Computed values

elemental silicon, Au(Si)–Naᵢ pair, total magnetic moment 1 μB for q = +1 and 0 μB for q = 0
functional: HISS
remark: the spin is unsure; such barriers missed their lab check, and real ones can be far lower
Marcus capture barrier (electron capture at charge +1): 1.32 eV
Marcus capture barrier (hole capture at charge 0): 0.13 eV

4H-carborundum [P6₃mc], point defect Al(C), C k-site, spin moment 1 μB at q = +2, 2 μB at q = +1, not the ground-state structure at q = +1 but a metastable one
functional: r2SCAN
remark: the same atoms are lower as another defect; a lower electronic state was found; the spin is unsure; the carrier changes its orbital on the way; such barriers missed their lab check, and real ones can be far lower
Marcus capture barrier (electron capture at charge +2): 0.47 eV
Marcus capture barrier (hole capture at charge +1): 0.01 eV

germanium, S(Ge)–Sn(Ge) pair, total magnetic moment 0 μB for q = +2 and 1 μB for q = +1
functional: r2SCAN
remark: depends on the cell's size; such barriers missed their lab check, and real ones can be far lower
Marcus capture barrier (electron capture at charge +2): 1.21 eV
classical capture barrier from the configuration-coordinate curves (hole capture at charge +1): 0.02 eV
Marcus capture barrier (hole capture at charge +1): 0.02 eV

ordered Hf₀.₅Zr₀.₅O₂ [Pc], point defect Cr(Hf), total magnetic moment 1 μB for q = +1 and 2 μB for q = 0
functional: r2SCAN
remark: from an extrapolated curve; such barriers missed their lab check, and real ones can be far lower
Marcus capture barrier (electron capture at charge +1): 1.69 eV

β-gallium sesquioxide, Ca(Ga)–V(O) pair, CN(Ga site) = 4 O at 1.84 Å on average, CN(O site) = 3 Ga at 1.91 Å on average, total moment 2 μ_B in the +3 charge state and 1 μ_B in the +2 charge state
functional: r2SCAN
remark: one charge would lose its carrier to a band; from an extrapolated curve; such barriers missed their lab check, and real ones can be far lower
Marcus capture barrier (electron capture at charge +3): 2.34 eV

quartz (silicon(IV) oxide) [P3₂21], Al(Si)–Ge(Si) pair, total magnetic moment 1 μB for q = 0 and 0 μB for q = -1
functional: DD-r2SCAN
remark: such barriers missed their lab check, and real ones can be far lower
Marcus capture barrier (hole capture at charge -1): 0.36 eV

gallium monoarsenide, point defect Ruᵢ, total magnetic moment 0 μB for q = +2 and 1 μB for q = +1
functional: DD-r2SCAN
remark: the carrier changes its orbital on the way; such barriers missed their lab check, and real ones can be far lower
Marcus capture barrier (electron capture at charge +2): 1.26 eV
classical capture barrier from the configuration-coordinate curves (hole capture at charge +1): 0.00 eV
Marcus capture barrier (hole capture at charge +1): 0.00 eV